We ran r2SCAN on ReTi11B24 (R-3m, No. 166) and found that its modulus of rigidity is 258 GPa and its Young's modulus E is 586 GPa. When Ti2Ge (P-62m, No. 189) is calculated with r2SCAN, the modulus of rigidity is 81 GPa and the Young's modulus E is 204 GPa. We ran r2SCAN on the (010) surface of HfZr2N2 (C2/m) and found that its WF is 3.17 eV. When AuPd2 (C2/c, No. 15) is calculated with r2SCAN, the formation energy per atom is -0.04 eV per atom. When Sr6BiAlB6O18 (R-3, No. 148) is calculated with HSE06, the calculated Eg is 5.56 eV. We ran r2SCANh on Ta8Zn7HgO28 (C2, No. 5) and found that its magnetization M is 0.00 μB/atom. We ran r2SCAN on a dilute Cu solute in Heusler Co2FeSn (Fm-3m) and found that its enthalpy of solution of Cu is 0.27 eV, its enthalpy of dissolution per Cu atom at saturation is 0.27 eV, its relaxation volume of the Cu solute is -3.9 Å^3 and its heat of solution at saturation minus that from the element is 0.00 eV. We ran r2SCAN on ScNaGe2O6 pyroxene and found that its formation energy per atom is -2.43 eV per atom.